Computed values

Within HSE12s, neutral Al_Sc in ScTiAl6 [P4/mmm, no. 123] (32-atom supercell) is found to have a near-Fermi-level density of states (DOS, window half-width ≈ 0.4 eV) of 0.352 states/eV per atom.

Within HSE06 hybrid DFT, a thin film exposing the (001) face of Au2Ga5 (around 10 Å in thickness, indices relative to the ordered structure's axes, outermost Au exchanged for Cu) is found to have a calculated energy gap of 0.0 eV.

A (100) slab of CaAu2GaAl [P4/nmm, no. 129] (4.3 Å slab) was studied in optPBE-vdW, where its work function Φ equals 4.0 eV.

Within r2SCAN+SOC, Y substituting for Sc in ScCuIn [P63/mmc] (1 in 12) is found to have a near-Fermi-level density of states (DOS, window half-width ≈ 0.4 eV) of 0.637 states/eV per atom.

Within optB88-vdW, a (0001) slab of calcium iridate (CaIrO3) [R-3, no. 148] (14.5 Å slab) is found to have a magnetization M of 0.2 μB/atom.

Within HISS, a (010) slab of zinc metasilicate (ZnSiO3) [Pnc2, no. 30] (10.8 Å slab) is found to have a calculated energy gap of 5.7 eV.

Within r2SCAN meta-GGA, TaVO5 [P4/n, no. 85] is found to have a calculated energy gap of 2.2 eV.

Within r2SCAN meta-GGA, WPd4 [R-3m, no. 166] is found to have a V/N of 15 Å^3/atom.

Within SG4, a (010) slab of ScZrZn3 [Cmcm, no. 63] (12.7 Å slab) is found to have a near-Fermi-level density of states (DOS, window half-width ≈ 0.2 eV) of 0.900 states/eV per atom.

Co3Ga2Al2 [R-3m, no. 166] was studied in r2SCAN meta-GGA, where its bulk modulus B equals 162 GPa.

Within HISS, a (110) slab of FrInO2 [I-42d, no. 122] (11.2 Å slab) is found to have an electron affinity of 2.3 eV.

Hf_Ca in Ba3CaAu [R-3m, no. 166] (1 out of 7) was studied in DFT (PBEsol), where its near-Fermi-level density of states (DOS, window half-width ≈ 0.4 eV) equals 1.368 states/eV per atom.

Within r2SCAN+D3(BJ)-ATM+SOC, a (111) slab of Y6In2C [Fm-3m, no. 225] (11.2 Å slab) is found to have a work function Φ of 3.6 eV.

Within DFT (PBEsol), Cu_Si (6-fold site) in Zr2Ni12Si7 [P-3, no. 147] (1 out of 14) (remark: doubtful: the average over energy may be far from the value at the Fermi level itself, and can even change the other way) is found to have a near-Fermi-level density of states (DOS, window half-width ≈ 0.4 eV) of 0.564 states/eV per atom.

Within r2SCAN meta-GGA, Sc_Zr in Hf2ZrRhAu2Al3 [Amm2, no. 38] (1 out of 4) is found to have an a of 4.113 Å, a cell parameter along the b axis of 11.63 Å, a cell length c of 6.699 Å, a ⟨d_NN⟩ (dopant site, 11-fold coordination) of 3.021 Å and a lattice volume change on a per-atom basis of -0.059 %.

A thin film exposing the (110) face of Au2Al (around 10 Å in thickness) was studied in HSE06 hybrid DFT, where its calculated energy gap equals 0.0 eV.

Within DFT (PBEsol), a (100) slab of CsAgBiCl6 [C2, no. 5] (10.7 Å slab) (remark: doubtful: the cells may differ in a second way, such as a distortion that only some of them made, so their differences needn't come from the stated change) is found to have a work function Φ of 6.1 eV.

The (001) surface of MnCu2Zn6 [C2/m] (11.3 Å film) was studied in DFT (PBEsol) (remark: not the ground state), where its near-Fermi-level density of states (DOS, window half-width ≈ 0.2 eV) equals 0.466 states/eV per atom and its maximum local spin moment equals 3.111 μB.

Within DFT (PBEsol), a (001) slab of K2IrCl2Br4 [C2/m, no. 12] (17.5 Å slab) is found to have a magnetization M of 0.1 μB/atom.

Within optB86b-vdW, Nb_Ta (next to 2 Ir and 6 W) in Ta4W3Ir [Pmmm, no. 47] (1 out of 16) (remark: doubtful: it includes the strain energy of another functional's geometry) is found to have a substitutional energy of 0.2 eV.

Within optB88-vdW, a (100) slab of IrAgGe2 [Pmn21, no. 31] (3.7 Å slab) is found to have a calculated energy gap of 0.0 eV.

Zr2Ti2CuAg [P4mm, no. 99] was studied in DFT (PBEsol), where its theoretical density equals 7.047 g/cm^3, its mean nearest-neighbor separation equals 2.771 Å, its average distance d_avg from Ag to the 14 nearest atoms equals 3.035 Å and its average distance d_avg from Cu to the 14 nearest atoms equals 3.010 Å.

Within OFR2, neutral Pd_Ta in Ta3Pd [Pm-3n, no. 223] (32-atom supercell, Pd-rich conditions) (remark: doubtful: it includes the strain energy of another functional's geometry) is found to have an E_form of -0.2 eV.

Neutral Sc_i in Sc2Rh5P2 [P4/mmm, no. 123] (36-atom supercell) was studied in optB88-vdW, where its near-Fermi-level density of states (DOS, window half-width ≈ 0.4 eV) equals 0.508 states/eV per atom.

Within r2SCAN+D3(BJ), neutral Va_Na in RbNaPtAs2 [C2/c, no. 15] (30-atom supercell, elemental reference states) is found to have an E_form of 1.4 eV.

Within MS-B86bl, the (11-20) surface of mitrofanovite Pt3Te4 [R-3m] (4.0 Å film) is found to have a work function Φ of 4.6 eV.

Pb_Sb in In3SbTe6 [P21/m, no. 11] (1 out of 4) was studied in rVV10, where its substitutional energy equals -0.6 eV.

Within PET-OMat-S (machine-learned potential), Ce4Pd8CuPtGa6 [I-42m] is found to have a bulk modulus B of 94 GPa.

Within PBEsol+DMFT, NbIrIn [P-62m] is found to have a calculated energy gap of 0.0 eV.

A (010) slab of YNbN2O [Pmc21, no. 26] (12.3 Å slab) was studied in HISS, where its calculated energy gap equals 3.4 eV.

Al substituting for Cd (next to 2 S and 2 Se) in Cd5ZnS4Se2 [Pmm2] (1 in 20) was studied in DFT-LDA, where its calculated maximum gap around the Fermi energy equals 0.612 eV and its calculated E_gap (HOMO-LUMO) equals 0.000 eV.

Within HISS, a (100) slab of BaMg2O3 [Immm, no. 71] (8.9 Å slab) is found to have an IP of 5.6 eV.